MS-PBEl predicts that rhombohedral La2SeF2Cl2 (R-3m) has a calculated band gap Eg of 3.06 eV.